formula  symmetry  functional  result
AuRbBr3Cl  P-1, #2  HSE06  calculated band gap E_g 2.45 eV
SrB2O3F2  Pmn21, #31  HSE06  formation energy per atom -3.01 eV atom⁻¹
MoWMn2O6  P1, #1  r²SCAN+U  net magnetic moment μ 0.00 μB/atom
Co4Fe8Ce  I4/mmm, #139  r2SCAN  atomic volume 13.0 Å³ per atom
BePbSiO4  P63, #173  PBE  atomic volume 13.0 Å³ per atom
Hg4AsI  P4/nbm  HSE06  calculated band gap E_g 0.00 eV
Sr2LuTaO6  R-3  r2SCAN  atomic volume 13.9 Å³ per atom
rhombohedral NiLaO3  -  r²SCAN+rVV10  maximum magnetic moment on an individual atom 1.31 μB; μ_0M 0.00 T; energy of the lowest non-ferromagnetic order relative to the ferromagnetic state -12 meV per magnetic atom
AcCs2Te2  R-3m, #166  the learned potential PET-MAD, at its own relaxed structure and not DFT's  volume V from ML-potential-only geometry optimization 56.01 Å³ per atom; formation energy E_f from a purely MLIP-based relaxation -1.403 eV atom⁻¹; energy relative to competing phases after MLIP-only relaxation 56 meV per atom
TiBe2La2O7  C2/c, #15  r2SCAN  formation energy per atom -3.36 eV atom⁻¹
La2CdIrO6  P21/c  PBE  calculated density 8.08 g cm⁻³; E_hull (compound itself excluded from the hull) 29 meV per atom; cohesive energy 5.66 eV atom⁻¹; D(E_F) 0.61 per eV per atom
CoOHF  Pmn21, #31  r2SCAN  calculated density 4.40 g cm⁻³; E_hull (compound itself excluded from the hull) 1 meV per atom; cohesive energy 4.23 eV atom⁻¹